First-principles data

A Ga atom (bonded to 4 O at 1.84 to 1.89 Å) (the higher in coupling of 2 such) in amorphous ternary oxide containing gallium and zinc in a mole ratio of 2 to 1 (melt-quench model no. 5, without defects) was studied in LAK on r2SCAN geometries (remark: such values missed their lab check; a learned potential made the glass), where its quadrupole coupling C_Q of ⁷¹Ga equals -12.6 MHz.